Computed values

With HSEsol, we obtain for cubic Ti$_{3}$Sn (Pm-3m) (+1% uniaxial strain along [111], other dimensions held) (remark: doubtful) a Fermi velocity averaged over the Fermi surface of 2.206 10⁵ m/s.
With hybrid DFT (HSE06), we obtain for RhCu3 (Pmm2) (remark: doubtful) a Fermi velocity averaged over the Fermi surface of 4.665 10⁵ m/s.
Calculations on cubic MgYPdRh (F-43m) (on the lattice of MgYPdAu) with WC yield a Fermi velocity averaged over the Fermi surface of 4.692 10⁵ m/s.
With r²SCAN+SOC, we obtain for Sc2TeS (R3m) a Fermi velocity averaged over the Fermi surface of 2.805 10⁵ m/s.
With LDA (VWN), we obtain for hexagonal BaRuTe (P-6m2) (remark: doubtful) a Fermi velocity averaged over the Fermi surface of 2.818 10⁵ m/s.
Calculations on tetragonal TiZnIn$_{2}$ (P4/mmm) (on the lattice of ScZnIn2) with DFT (LDA) (remark: doubtful) yield a Fermi velocity averaged over the Fermi surface of 4.875 10⁵ m/s.
With SCAN, we obtain for TiBiS2 (P-6m2) (+3.6% shear strain between [11-20] and [0001]) (remark: doubtful) a Fermi velocity averaged over the Fermi surface of 7.280 10⁵ m/s.
With BEEF-vdW, we obtain for hcp indium (P6$_{3}$/mmc) (remark: doubtful) a Fermi velocity averaged over the Fermi surface of 13.28 10⁵ m/s.
With hybrid DFT (HSE06), we obtain for rhombohedral Sr$_{2}$AuCu (R3m) (remark: doubtful) a Fermi velocity averaged over the Fermi surface of 5.534 10⁵ m/s.
With DFT (PBEsol), we obtain for orthorhombic MoAu (Cmme) (on the lattice of NbAu) a Fermi velocity averaged over the Fermi surface of 4.791 10⁵ m/s.
With DFT (PBEsol), we obtain for tetragonal ZrVAl$_{2}$ (P4/mmm) (remark: doubtful) a Fermi velocity averaged over the Fermi surface of 3.577 10⁵ m/s.
Calculations on tetragonal ordered AgIn$_{0.5}$Ga$_{0.5}$ (P4/mmm) with DFT (LDA) (remark: doubtful) yield a Fermi velocity averaged over the Fermi surface of 11.01 10⁵ m/s.
With BEEF-vdW, we obtain for tetragonal MgZr$_{3}$ (I4/mmm) (remark: doubtful) a Fermi velocity averaged over the Fermi surface of 2.430 10⁵ m/s.
Calculations on tetragonal SrYAg$_{2}$ (P4/mmm) with optB88-vdW yield a Fermi velocity averaged over the Fermi surface of 4.472 10⁵ m/s, a directionally averaged bare plasma frequency of 4.672 eV, an unscreened plasma energy in the basal plane of 4.870 eV, a Drude plasma energy ħω_p along the c axis of 4.247 eV, a direction-averaged resistivity scaling figure of merit (ρ$_{0λ}$) of 11.93 10⁻¹⁶ Ω m² and a resistivity–mean free path product in the basal plane of 11.21 10⁻¹⁶ Ω m².
Calculations on CaZn2La (Fm-3m) with HISS (remark: doubtful) yield a Fermi velocity averaged over the Fermi surface of 5.225 10⁵ m/s.
Calculations on cubic Al$_{3}$Sn (Pm-3m) with DFT (LDA) (remark: doubtful) yield a Fermi velocity averaged over the Fermi surface of 10.78 10⁵ m/s.
Calculations on tetragonal IrPt$_{3}$ (P4/mmm) with DFT (LDA) (remark: doubtful) yield a Fermi velocity averaged over the Fermi surface of 3.414 10⁵ m/s.
Calculations on Lu3Zr (Pm-3m) with WC (remark: doubtful) yield a Fermi velocity averaged over the Fermi surface of 2.437 10⁵ m/s.
With M11-L, we obtain for cubic HgYAuGa (F-43m) (remark: doubtful) a Fermi velocity averaged over the Fermi surface of 6.397 10⁵ m/s.
With DFT (LDA), we obtain for YRhC2 (Amm2) (+1% uniaxial strain along [010]) (remark: doubtful) a Fermi velocity averaged over the Fermi surface of 3.540 10⁵ m/s.
With HISS, we obtain for cubic W$_{3}$Ti (Fm-3m) a Fermi velocity averaged over the Fermi surface of 6.823 10⁵ m/s.
With OFR2, we obtain for L12 NiAu$_{3}$ (Pm-3m) (remark: doubtful) a Fermi velocity averaged over the Fermi surface of 4.433 10⁵ m/s.
Calculations on CdAgCu (I4mm) with DFT (PBEsol) (remark: doubtful) yield a Fermi velocity averaged over the Fermi surface of 12.44 10⁵ m/s.
With hybrid DFT (HSE06), we obtain for tetragonal AuIn (I4$_{1}$/amd) (remark: doubtful) a Fermi velocity averaged over the Fermi surface of 12.15 10⁵ m/s.
Calculations on TaZr2 (I4/mmm) with DFT (LDA) (remark: doubtful) yield a Fermi velocity averaged over the Fermi surface of 2.705 10⁵ m/s.
Calculations on L12 TiPd$_{3}$ (Pm-3m) (+1.5% biaxial strain in the (111) plane) with DFT (r2SCAN) yield a Fermi velocity averaged over the Fermi surface of 2.197 10⁵ m/s, a strain-induced change in total energy of 7.708 meV/atom and a direction-averaged in-plane stress σ$_{ip}$ (positive for tension) of 5.395 GPa.
With WC, we obtain for tetragonal AgMgSn (I4mm) (on the lattice of AgInSn) (remark: doubtful) a Fermi velocity averaged over the Fermi surface of 9.769 10⁵ m/s.
Calculations on tetragonal BaCa$_{2}$Al (P4/mmm) (on the lattice of BaCa2Mg) with DFT (LDA) yield a Fermi velocity averaged over the Fermi surface of 2.913 10⁵ m/s.
Calculations on trigonal PtZn$_{2}$ (P-3m1) with hybrid DFT (HSE06) (remark: doubtful) yield a Fermi velocity averaged over the Fermi surface of 10.51 10⁵ m/s.
With DFT (PBEsol), we obtain for monoclinic MoAg (P2$_{1}$/m) (remark: doubtful) a Fermi velocity averaged over the Fermi surface of 4.747 10⁵ m/s.
Calculations on orthorhombic LiCu$_{3}$ (Pmm2) with AM05 (remark: doubtful) yield a Fermi velocity averaged over the Fermi surface of 7.957 10⁵ m/s.
Calculations on tetragonal MgWPt$_{2}$ (P4/mmm) with SCAN+rVV10 (remark: doubtful) yield a Fermi velocity averaged over the Fermi surface of 6.174 10⁵ m/s.